Computed values

When As substituting for S (site 2 of 3) in wurtzite-stannite Cu2CdGeS4 (space group Pmn21) (1 in 16) is calculated with r²SCAN, the a-axis lattice constant is 7.689 Å, the unit cell dimension b is 6.567 Å, the lattice parameter c is 6.331 Å, the mean distance between the dopant and its 4 nearest neighbours is 2.403 Å and the relative variation of the volume per atom is 0.958 %.
We ran r²SCAN on Zr substituting for Ca in BaSrCa2Pt (space group P2/m) (1 in 12) and found that its a-axis lattice constant is 5.696 Å, its unit cell dimension b is 5.790 Å, its lattice parameter c is 6.025 Å, its mean distance between the dopant and its 2 nearest neighbours is 2.639 Å and its relative variation of the volume per atom is -1.553 %.
When ZnMn<sub>3</sub>C<sub>2</sub> (space group P6<sub>3</sub>/mmc, hexagonal) is calculated with GGA-PBEsol, the a-axis lattice constant is 2.851 Å and the lattice parameter c is 16.86 Å.
We ran r²SCAN on a two-dimensional (2D) nanosheet of In<sub>4</sub>Se<sub>3</sub>S and found that its a-axis lattice constant is 3.997 Å, its unit cell dimension b is 6.921 Å and its geometric thickness (center to center of the outermost atoms) is 5.367 Å.
When Cu on the Hf site in hafnium silicate (HfSiO<sub>4</sub>) (space group I4<sub>1</sub>/amd, tetragonal) (1 in 8) is calculated with r²SCAN, the a-axis lattice constant is 6.547 Å, the lattice parameter c is 6.008 Å, the mean distance between the dopant and its 8 nearest neighbours is 2.229 Å and the relative variation of the volume per atom is -0.444 %.
We ran r2SCAN+D3(BJ) on Bi<sub>3</sub>Sb<sub>3</sub>O<sub>3</sub>AsS<sub>5</sub> (space group Cmm2, orthorhombic) (middle pair) and found that its a-axis lattice constant is 5.525 Å, its unit cell dimension b is 16.57 Å, its lattice parameter c is 13.58 Å and its minimum As–As separation is 5.423 Å.
When Ge on the C site (site 2 of 3) in Ti<sub>3</sub>Nb<sub>2</sub>C<sub>5</sub> (space group R-3m, rhombohedral) (1 in 20) is calculated with r²SCAN, the a-axis lattice constant is 3.139 Å, the lattice parameter c is 38.37 Å, the mean distance between the dopant and its 6 nearest neighbours is 2.391 Å and the relative variation of the volume per atom is 2.946 %.
We ran r²SCAN on Cd<sub>3</sub>PbS<sub>4</sub> (space group Cm, monoclinic) and found that its a-axis lattice constant is 14.89 Å, its unit cell dimension b is 4.267 Å, its lattice parameter c is 6.893 Å, its volumetric mass density is 5.358 g/cc, its average nearest-neighbor distance is 2.563 Å and its ∠(a, c) of the conventional cell is 107.8 °.
When Mn substituting for Ti in TiTa6W (space group Pm-3) (1 in 4) is calculated with r²SCAN, the a-axis lattice constant is 5.219 Å, the mean distance between the dopant and its 12 nearest neighbours is 2.898 Å and the relative variation of the volume per atom is -0.721 %.
When Cu on the Ge site in beta-germanium nitride (1 in 18) is calculated with HSE, the a-axis lattice constant is 8.035 Å, the lattice parameter c is 3.088 Å, the mean distance between the dopant and its 4 nearest neighbours is 1.890 Å and the relative variation of the volume per atom is 0.729 %.
When Ag substituting for Hg in HgO (space group C2/c) (1 in 18) is calculated with r2SCAN+D3(BJ), the a-axis lattice constant is 6.302 Å, the unit cell dimension b is 3.505 Å, the lattice parameter c is 6.539 Å, the mean distance between the dopant and its 2 nearest neighbours is 2.106 Å and the relative variation of the volume per atom is -1.927 %.
We ran r²SCAN on Ta3Pd7Au2 (space group I4/mmm) and found that its a-axis lattice constant is 3.937 Å and its lattice parameter c is 24.13 Å.
We ran r²SCAN on W on the Ti site in ZnTi<sub>2</sub>N MAX phase (1 in 16) and found that its a-axis lattice constant is 2.995 Å, its lattice parameter c is 13.34 Å, its mean distance between the dopant and its 3 nearest neighbours is 2.106 Å and its relative variation of the volume per atom is -0.384 %.
We ran r²SCAN on Al7P5Sb2 (space group Cm) and found that its a-axis lattice constant is 6.936 Å, its unit cell dimension b is 4.004 Å and its lattice parameter c is 23.13 Å.
We ran r²SCAN on Ga on the In site in InZnNO (space group Pmc2<sub>1</sub>, orthorhombic) (1 in 8) and found that its a-axis lattice constant is 3.426 Å, its unit cell dimension b is 5.770 Å, its lattice parameter c is 5.426 Å, its mean distance between the dopant and its 4 nearest neighbours is 1.934 Å and its relative variation of the volume per atom is -1.935 %.
When Zr on the Ti site (next to 3 Se and 3 Te) in Pd<sub>3</sub>Ti<sub>2</sub>Te<sub>8</sub>Se<sub>2</sub> (space group P3m1, trigonal) (1 in 6) is calculated with r2SCAN+D3(BJ), the a-axis lattice constant is 3.909 Å, the lattice parameter c is 28.64 Å, the mean distance between the dopant and its 6 nearest neighbours is 2.808 Å and the relative variation of the volume per atom is 0.900 %.
When P on the C site in Nb<sub>2</sub>HfCN<sub>2</sub> (space group I4mm, tetragonal) (1 in 5) is calculated with r²SCAN, the a-axis lattice constant is 3.187 Å, the lattice parameter c is 13.82 Å, the mean distance between the dopant and its 6 nearest neighbours is 2.433 Å and the relative variation of the volume per atom is 3.513 %.
We ran r²SCAN on Zn on the In site (site 2 of 3) in Al<sub>2</sub>In<sub>3</sub>N<sub>3</sub>P<sub>2</sub> (space group Cm, monoclinic) (1 in 9) and found that its a-axis lattice constant is 18.49 Å, its unit cell dimension b is 3.506 Å, its lattice parameter c is 5.204 Å, its mean distance between the dopant and its 4 nearest neighbours is 2.196 Å and its relative variation of the volume per atom is -2.122 %.
We ran r²SCAN on Li on the Cu site in CuY<sub>2</sub>Te (space group P2<sub>1</sub>/m, monoclinic) (1 in 8) and found that its a-axis lattice constant is 4.128 Å, its unit cell dimension b is 4.371 Å, its lattice parameter c is 11.67 Å, its mean distance between the dopant and its 9 nearest neighbours is 3.071 Å and its relative variation of the volume per atom is 1.415 %.
We ran GGA-PBEsol on Au substituting for Ir (next to 9 Ir and 3 Ni) in Ir3Co5Ni2 (space group P3m1) (11.1% Au) and found that its a-axis lattice constant is 2.601 Å, its lattice parameter c is 20.35 Å, its mean distance between the dopant and its 12 nearest neighbours is 2.681 Å and its relative variation of the volume per atom is 0.783 %.
We ran r²SCAN on La on the W site in WC-type tungsten mononitride (25% La) and found that its a-axis lattice constant is 3.010 Å, its lattice parameter c is 3.018 Å, its mean distance between the dopant and its 6 nearest neighbours is 2.447 Å and its relative variation of the volume per atom is 18.64 %.
When Mo<sub>3</sub>TiS<sub>2</sub>Se<sub>6</sub> (space group P3m1, trigonal) is calculated with r2SCAN+rVV10, the a-axis lattice constant is 3.310 Å and the lattice parameter c is 25.68 Å.
We ran r²SCAN on SnSi<sub>6</sub> (space group C2/m, monoclinic) and found that its a-axis lattice constant is 17.26 Å, its unit cell dimension b is 3.955 Å and its lattice parameter c is 9.704 Å.
We ran r2SCAN+D3(BJ) on Mo3S3SeTe2 (space group Cm) and found that its a-axis lattice constant is 5.724 Å, its unit cell dimension b is 9.896 Å and its lattice parameter c is 6.862 Å.
We ran r²SCAN on Pd on the Ag site in AgSrSi (space group I-4m2, tetragonal) (1 in 10) and found that its a-axis lattice constant is 4.468 Å, its lattice parameter c is 15.02 Å, its mean distance between the dopant and its 3 nearest neighbours is 2.540 Å and its relative variation of the volume per atom is -0.518 %.
We ran r2SCAN+D3(BJ) on zirconium diselenide (ZrSe<sub>2</sub>) (space group R-3m, rhombohedral) and found that its a-axis lattice constant is 3.790 Å, its lattice parameter c is 18.98 Å, its volumetric mass density is 5.258 g/cc, its average nearest-neighbor distance is 2.690 Å and its average distance between Zr and its 6 nearest neighbours is 2.690 Å. In the lab, ZrSe2 (hexagonal, P-3m1) shows a density of 5.48 g/cm³.
When P substituting for O in BeO (space group P42/mnm) (1 in 16) is calculated with HSE, the a-axis lattice constant is 4.692 Å, the lattice parameter c is 2.747 Å, the mean distance between the dopant and its 4 nearest neighbours is 2.001 Å and the relative variation of the volume per atom is 6.761 %.
When Nb2Pt3S6Se4 (space group P3m1) is calculated with r2SCAN+D3(BJ), the a-axis lattice constant is 3.537 Å and the lattice parameter c is 28.04 Å.
We ran r²SCAN on Zn on the Au site in Heusler InAu<sub>2</sub>Zr (1 in 16) and found that its a-axis lattice constant is 6.764 Å, its mean distance between the dopant and its 8 nearest neighbours is 2.943 Å and its relative variation of the volume per atom is -0.250 %.
We ran r²SCAN on Cl on the O site (site 2 of 7) in Zn<sub>3</sub>Mg<sub>4</sub>O<sub>7</sub> (space group Imm2, orthorhombic) (14.3% Cl) and found that its a-axis lattice constant is 3.155 Å, its unit cell dimension b is 4.066 Å, its lattice parameter c is 25.48 Å, its mean distance between the dopant and its 6 nearest neighbours is 2.772 Å and its relative variation of the volume per atom is 23.10 %.
When Al<sub>2</sub>Mn (space group Fddd, orthorhombic) is calculated with GGA-PBEsol, the a-axis lattice constant is 4.681 Å, the unit cell dimension b is 7.855 Å, the lattice parameter c is 8.557 Å, the volumetric mass density is 4.598 g/cc, the average nearest-neighbor distance is 2.512 Å and the separation of the closest pair of atoms is 2.512 Å.
We ran r²SCAN on Pt<sub>5</sub>Ti<sub>3</sub> (space group P4/mmm, tetragonal) and found that its a-axis lattice constant is 3.317 Å and its lattice parameter c is 11.36 Å.